PBE predicts that the (11-20) surface plane of rhombohedral Al2 N1 P1 (R3m) (t_film = 5.2 Å) has an IP of 5.2 eV.
HSE06@PBE gives the (1 0 0) surface plane of orthorhombic Bi1 Sb1 Se3 (Pnma) (t_film = 11.6 Å) an IP of 5.7 eV.
PBEsol+D3(BJ) gives a sheet of H2CdO2 (P-3m1) (4 layers) an IP of 4.2 eV.
HSE06@PBE predicts that the (001) surface of rock-salt NaF (Fm-3m) (7.0 Å film) has an IP of 8.6 eV.
PBEsol gives the (110) surface of ZrSnS4 (Imma) (10.3 Å film) an IP of 6.2 eV.
HSE06@PBE gives the (0 0 1) surface plane of periclase (MgO) (t_film = 8.5 Å) an IP of 6.5 eV. In experiments on MgO (Fm-3m), the ionisation energy is 6.7 eV (MIES).
PBEsol gives a slab model of the (001) surface of Ge1 O2 (thickness t ≈ 9 Å) an IP of 8.1 eV.
PBEsol+D3(BJ) gives the (0 1 0) surface plane of orthorhombic Mg2 O3 Zn1 (Immm) (t_film = 6.4 Å) an IP of 4.9 eV.